## LiAg$_{2}$Au in #69
MACE-MPA-0 (machine-learned potential) results
energy of mixing from LiAg3 and LiAu3 in the I4/mmm structure: -36.39 meV/atom